DFT results

Mn5Al8 [C2/m], (31-2) surface, slab: large; learned potential, on a structure that it relaxed and DFT didn't; MLIP adsorption energy of F (MLIP-relaxed structure, no DFT relaxation): -1.18 eV
Bi2Ni2Co6Sn11Te11(001) surface [P-1, #2], slab: large; learned potential, on a structure that it relaxed and DFT didn't; MLIP adsorption energy of F (MLIP-relaxed structure, no DFT relaxation): -0.47 eV
Co3Ge2(0001) surface [R-3m, #166], slab: large; learned potential, on a structure that it relaxed and DFT didn't; MLIP adsorption energy of F (MLIP-relaxed structure, no DFT relaxation): -0.42 eV
Mo13N18(0001) surface [P-62m, #189], slab: large; learned potential, on a structure that it relaxed and DFT didn't; MLIP adsorption energy of F (MLIP-relaxed structure, no DFT relaxation): 1.12 eV